dehydrated amorphous SiO₂ with strained, exposed Si sites and 1.4 free OH/nm², O atom (bonded to Mo) of intact adsorbed MoOCl4, θ = 0.69 nm⁻² / r²SCAN on r²SCAN+rVV10 geometries (remark: one small patch, and a learned potential made the glass; the surface is metastable, as it has a lower form; at best metastable, as a reacted form is lower) / initial-state Bader charge of O (no core hole): -0.64 e
OH-terminated amorphous Al₂O₃ (7.2 OH nm⁻²), surface O atom (bonded to 3 Al; 3.0 Å below the adsorbate-free surface's top heavy atom) beside reacted HBr (split into Br (with no bond to the surface) and H (on O)), θ = 0.90 nm⁻² / r²SCAN on r²SCAN+rVV10 geometries (remark: one small patch, and a learned potential made the glass; the surface is metastable, as it has a lower form; other products may be lower) / initial-state Bader charge of O (no core hole): -1.66 e / QTAIM charge of O in the presence of the core hole, including the hole's charge: -0.93 e
OH-terminated amorphous InGaZnO₄ (6.9 OH nm⁻²), surface O atom (bonded to Ga, and to Hf of the adsorbate; 0.4 Å below the adsorbate-free surface's top heavy atom) beside the adsorbed product of the step O-H* + HfCl4 → O-HfCl3* + HCl, θ = 0.86 nm⁻² / r²SCAN on r²SCAN+rVV10 geometries (remark: one small patch, and a learned potential made the glass; the surface is metastable, as it has a lower form; the product may have lower forms) / initial-state Bader charge of O (no core hole): -1.19 e / QTAIM charge of O in the presence of the core hole, including the hole's charge: -0.71 e
hydroxylated monoclinic HfO₂ (1̄11) facet with 2.3 terminal OH and 2.3 μ-OH groups per nm², surface O atom (bonded to H and Hf, and to Zn of the adsorbate; 0.1 Å above the adsorbate-free surface's top heavy atom) beside the adsorbed product of the step O-H* + ZnEt2 → O-ZnEt* + C2H6, θ = 0.76 nm⁻² / r²SCAN on r²SCAN+rVV10 geometries (remark: the product may have lower forms) / initial-state Bader charge of O (no core hole): -1.28 e / QTAIM charge of O in the presence of the core hole, including the hole's charge: -0.79 e
clean (1̄11)-oriented monoclinic ZrO₂ surface, surface O atom (bonded to H and 2 Zr; 0.1 Å above the adsorbate-free surface's top heavy atom) beside reacted hexafluoroacetylacetone (enol) (split into C5HF6O2 (on Zr) and H (on O)), θ = 0.75 nm⁻² / r²SCAN on r²SCAN+rVV10 geometries (remark: other products may be lower) / initial-state Bader charge of O (no core hole): -1.31 e / QTAIM charge of O in the presence of the core hole, including the hole's charge: -0.82 e